DFT results

compound, space group, case, method, result
LiFeIr₂, Fm3̄m, -, DFT-r2SCAN, theoretical density 14.76 g/cc; energy relative to competing phases 77 meV/atom; cohesive energy of the solid 5.27 eV atom⁻¹; density of states at the Fermi energy 0.46 per eV per atom
Ca₂InGaO₅, Ima2, -, DFT-r2SCAN, theoretical density 4.77 g/cc; energy relative to competing phases 61 meV/atom; cohesive energy of the solid 5.12 eV atom⁻¹
ZnBe₂S₃, P3₁, -, DFT-r2SCAN, theoretical density 3.11 g/cc; energy relative to competing phases 19 meV/atom; cohesive energy of the solid 4.11 eV atom⁻¹
Tl₂AlF₅, P4/mmm, -, DFT-r2SCAN, theoretical density 6.06 g/cc; energy relative to competing phases 12 meV/atom; cohesive energy of the solid 4.44 eV atom⁻¹
ScTaB₄, P6/mmm, spin-paired calculation, DFT-r2SCAN, theoretical density 7.89 g/cc; cohesive energy of the solid 7.06 eV atom⁻¹; density of states at the Fermi energy 0.134 per eV per atom
NaInTe2, I-42d, no spin, r²SCAN+rVV10, theoretical density 4.38 g/cc; cohesive energy of the solid 2.89 eV atom⁻¹
Pd₃Pb₃Bi₄, I422, -, r²SCAN+rVV10, theoretical density 11.97 g/cc; energy relative to competing phases 35 meV/atom; cohesive energy of the solid 3.45 eV atom⁻¹; density of states at the Fermi energy 0.42 per eV per atom
Ti₃NbAl₂, P3̄m1, -, DFT-r2SCAN, theoretical density 4.85 g/cc; energy relative to competing phases 1 meV/atom; cohesive energy of the solid 4.97 eV atom⁻¹; density of states at the Fermi energy 0.98 per eV per atom
ordered Ni₄Zn₃Sn₀.₅Ge₀.₅, C2/m, -, DFT-r2SCAN, theoretical density 9.00 g/cc; energy relative to competing phases 43 meV/atom; cohesive energy of the solid 3.53 eV atom⁻¹; density of states at the Fermi energy 0.43 per eV per atom
CsRh₄₈Te₈, P4mm, -, r²SCAN+rVV10, theoretical density 10.24 g/cc; energy relative to competing phases 51 meV/atom; cohesive energy of the solid 5.36 eV atom⁻¹; density of states at the Fermi energy 1.14 per eV per atom
HfZr3N, Pmn21, -, DFT-r2SCAN, theoretical density 8.06 g/cc; energy relative to competing phases 17 meV/atom; cohesive energy of the solid 6.47 eV atom⁻¹; density of states at the Fermi energy 0.61 per eV per atom
Ga₂N, Cm, -, DFT-r2SCAN, theoretical density 6.07 g/cc; cohesive energy of the solid 3.83 eV atom⁻¹; density of states at the Fermi energy 0.124 per eV per atom
BeHfTe, P4/nmm, -, r²SCAN+rVV10, theoretical density 8.17 g/cc; cohesive energy of the solid 4.42 eV atom⁻¹; density of states at the Fermi energy 0.576 per eV per atom
K₃TlSnO₂F₄, Aea2, -, r²SCAN+rVV10, theoretical density 4.75 g/cc; energy relative to competing phases 68 meV/atom; cohesive energy of the solid 4.05 eV atom⁻¹
Pt₃In₂, P6₃/mmc, -, DFT-r2SCAN, theoretical density 14.35 g/cc; energy relative to competing phases -34 meV/atom; cohesive energy of the solid 4.95 eV atom⁻¹; density of states at the Fermi energy 0.14 per eV per atom
Cs₂NiO₄, Pnma, -, DFT-r2SCAN, theoretical density 4.44 g/cc; energy relative to competing phases 203 meV/atom; cohesive energy of the solid 3.45 eV atom⁻¹
YHfTaO₆, P2₁/c, -, DFT-r2SCAN, theoretical density 8.06 g/cc; energy relative to competing phases 35 meV/atom; cohesive energy of the solid 7.54 eV atom⁻¹
Ta₁₄W₁₃MoO₇₆Te, R3, -, r²SCAN+rVV10, theoretical density 6.44 g/cc; energy relative to competing phases 78 meV/atom; cohesive energy of the solid 6.86 eV atom⁻¹
K5Mo4SbO16, P-1, no spin, DFT-r2SCAN, theoretical density 3.68 g/cc; cohesive energy of the solid 5.05 eV atom⁻¹
LiCa₂InSi₂, Pnma, -, DFT-r2SCAN, theoretical density 3.25 g/cc; energy relative to competing phases 6 meV/atom; cohesive energy of the solid 3.45 eV atom⁻¹
Ti₄Ge₇TcF₃₂, Pm, -, r²SCAN+U+rVV10, theoretical density 3.69 g/cc; energy relative to competing phases 67 meV/atom
Sc₂CoGe₆, C2/m, -, DFT-r2SCAN, theoretical density 6.20 g/cc; energy relative to competing phases -1 meV/atom; cohesive energy of the solid 4.44 eV atom⁻¹; density of states at the Fermi energy 0.36 per eV per atom
NaSrAlH₂F₄, P321, -, r²SCAN+rVV10, theoretical density 3.33 g/cc; energy relative to competing phases 52 meV/atom; cohesive energy of the solid 4.35 eV atom⁻¹
Ba₄Sr₄Y₄Al₃SiO₁₇N₂F, Pm, -, DFT-r2SCAN, theoretical density 5.51 g/cc; cohesive energy of the solid 6.11 eV atom⁻¹